Simulation summary

| compound | symmetry | case | functional | remark | result |
|---|---|---|---|---|---|
| beta-N<sub>4</sub>Si<sub>3</sub> | - | hydrogen–silicon complex (H<sub>i</sub>–Si<sub>N</sub>), at the N site with 3 Si neighbors (average distance 1.73 Å), spin moment 0 μB in the +2 charge state and 1 μB in the +1 charge state, with the +1 charge state in a metastable structure | hybrid DFT (HSE06) | one charge is never the lowest (negative U); the pair isn't bound at some charges; such energies were too low in their lab check | vertical emission energy for radiative capture of an electron by the defect in charge state +2 1.78 eV; vertical photoionisation energy for electron release from charge state +1 4.26 eV; vertical photoluminescence energy for hole capture at charge +1 1.51 eV; vertical photoionization energy for hole emission from charge state +2 3.98 eV |
| tetragonal SrTiO3 | I4/mcm | vacancy of Ti, net spin 1 μB at charge -3 and 0 μB at charge -4 | hybrid DFT (HSE06) | one charge is never the lowest (negative U); depends on the cell's size; may include a distortion of the host itself; such energies were too low in their lab check | vertical emission energy for radiative capture of an electron by the defect in charge state -3 1.03 eV; vertical photoionization energy for hole emission from charge state -3 2.33 eV |
| rutile TiO2 | P42/mnm | Os on Ti's site, net spin 1 μB at charge +3 and 2 μB at charge +2 | HISS | depends on the cell's size; the host also self-traps holes; such values missed their lab check | vertical photoluminescence energy for hole capture at charge +2 0.41 eV; vertical photoionization energy for hole emission from charge state +3 2.14 eV |
| Si | - | silicon–platinum complex (Si<sub>i</sub>–Pt<sub>Si</sub>), overall spin moment 1 μB when the defect charge is +1, 0 μB when it is 0 | DD-r2SCAN | it has rearranged away from the named sites; such values missed their lab check | vertical emission energy for radiative capture of an electron by the defect in charge state +1 1.02 eV; vertical photoionization energy for hole emission from charge state +1 0.13 eV |
| cubic O<sub>3</sub>Sc<sub>2</sub> | Ia-3 | nitrogen-for-oxygen substitution (NO), overall spin moment 1 μB when the defect charge is +4, 2 μB when it is +3, metastable arrangement when it is +3 | DFT (r2SCAN) | it has rearranged away from the named sites; one charge is never the lowest (negative U); a lower electronic state was found; such energies were too low in their lab check | vertical emission energy for radiative capture of an electron by the defect in charge state +4 0.82 eV; vertical photoionisation energy for electron release from charge state +3 2.94 eV; vertical photoluminescence energy for hole capture at charge +3 1.50 eV; vertical photoionization energy for hole emission from charge state +4 3.61 eV |
| monoclinic ZrO2 | P21/c | As on O's site, on the O site with 3 Zr neighbours at a mean 2.09 Å, net spin 0 μB at charge +1 and 1 μB at charge 0, in a metastable form at charge +1 | HISS | it has rearranged away from the named sites; a lower electronic state was found; one charge is never the lowest (negative U); such values missed their lab check | vertical emission energy for radiative capture of an electron by the defect in charge state +1 0.19 eV; vertical photoionisation energy for electron release from charge state 0 3.74 eV |
| monoclinic HfO<sub>2</sub> | P2<sub>1</sub>/c | vacancy–scandium complex (VO–ScHf), at the O site with 3 Hf neighbors (average distance 2.08 Å), spin moment 0 μB in the +1 charge state and 1 μB in the 0 charge state, with the 0 charge state in a metastable structure | DFT (r2SCAN) | the host also self-traps holes; such energies were too low in their lab check | vertical photoluminescence energy for hole capture at charge 0 2.06 eV; vertical photoionization energy for hole emission from charge state +1 4.43 eV |
| hexagonal La<sub>2</sub>O<sub>3</sub> | - | germanium-for-lanthanum substitution (GeLa), overall spin moment 1 μB when the defect charge is 0, 0 μB when it is -1, metastable arrangement when it is 0 | DD-r2SCAN | one charge is never the lowest (negative U); the host also self-traps holes; such values missed their lab check | vertical photoluminescence energy for hole capture at charge -1 1.64 eV; vertical photoionization energy for hole emission from charge state 0 4.31 eV |
| c-In<sub>2</sub>O<sub>3</sub> | - | vacancy–tin complex (VIn–SnIn), at In sites with 6 O neighbors (average 2.18 Å) and 6 O neighbors (average 2.19 Å), spin moment 1 μB in the -1 charge state and 0 μB in the -2 charge state, with the -2 charge state in a metastable structure | HISS | one charge is never the lowest (negative U); such values missed their lab check | vertical emission energy for radiative capture of an electron by the defect in charge state -1 0.12 eV; vertical photoionisation energy for electron release from charge state -2 2.61 eV |
| MgO | Fm-3m | Pt on Mg's site, net spin 2 μB at charge 0 and 1 μB at charge -1 | HISS | such values missed their lab check | vertical emission energy for radiative capture of an electron by the defect in charge state 0 0.66 eV; vertical photoionisation energy for electron release from charge state -1 3.83 eV; vertical photoluminescence energy for hole capture at charge -1 3.98 eV; vertical photoionization energy for hole emission from charge state 0 7.15 eV |
| rutile SnO2 | P42/mnm | Ir on Sn's site, net spin 2 μB at charge +1 and 1 μB at charge 0 | DD-r2SCAN | such values missed their lab check | vertical emission energy for radiative capture of an electron by the defect in charge state +1 1.08 eV; vertical photoionisation energy for electron release from charge state 0 2.51 eV; vertical photoluminescence energy for hole capture at charge 0 1.47 eV; vertical photoionization energy for hole emission from charge state +1 2.91 eV |
| GaN | - | fluorine–phosphorus complex (F<sub>i</sub>–P<sub>N</sub>), overall spin moment 1 μB when the defect charge is +2, 0 μB when it is +1, metastable arrangement when it is +1 | DD-r2SCAN | it has rearranged away from the named sites; one charge is never the lowest (negative U); such values missed their lab check | vertical emission energy for radiative capture of an electron by the defect in charge state +2 1.16 eV; vertical photoionisation energy for electron release from charge state +1 2.59 eV; vertical photoluminescence energy for hole capture at charge +1 1.10 eV; vertical photoionization energy for hole emission from charge state +2 2.53 eV |
| α-quartz GeO2 | P3121 | vacancy of O, net spin 1 μB at charge +1 and 0 μB at charge 0, in a metastable form at charge 0 | HISS | one charge is never the lowest (negative U); such values missed their lab check | vertical emission energy for radiative capture of an electron by the defect in charge state +1 0.94 eV; vertical photoionisation energy for electron release from charge state 0 3.90 eV; vertical photoluminescence energy for hole capture at charge 0 3.01 eV; vertical photoionization energy for hole emission from charge state +1 5.97 eV |
| alpha-Al2O3 | R-3c | Hg on Al's site, net spin 1 μB at charge 0 and 0 μB at charge -1 | HISS | such values missed their lab check | vertical emission energy for radiative capture of an electron by the defect in charge state 0 5.79 eV; vertical photoionisation energy for electron release from charge state -1 8.48 eV; vertical photoluminescence energy for hole capture at charge -1 0.96 eV; vertical photoionization energy for hole emission from charge state 0 3.65 eV |
| 4H-CSi | P6<sub>3</sub>mc | vanadium-for-silicon substitution next to an arsenic-for-silicon substitution, first defect on the hexagonal (h) and second on the cubic (k) Si site, net magnetic moment 1 μB when the charge is +1 and 2 μB when it is 0 | DFT (r2SCAN) | such energies were too low in their lab check | vertical emission energy for radiative capture of an electron by the defect in charge state +1 0.95 eV; vertical photoionisation energy for electron release from charge state 0 1.60 eV; vertical photoluminescence energy for hole capture at charge 0 1.00 eV; vertical photoionization energy for hole emission from charge state +1 1.65 eV |
| β-Ga2O3 | C2/m | Ti on Ga's site next to a vacancy of O, on the Ga site with 6 O neighbours at a mean 2.00 Å and the O site with 3 Ga neighbours at a mean 1.87 Å, net spin 1 μB at charge +2 and 0 μB at charge +1, in a metastable form at charge +2 | DD-r2SCAN | one charge is never the lowest (negative U); the pair isn't bound at some charges; the host also self-traps holes; such values missed their lab check | vertical photoluminescence energy for hole capture at charge +1 1.06 eV; vertical photoionization energy for hole emission from charge state +2 3.94 eV |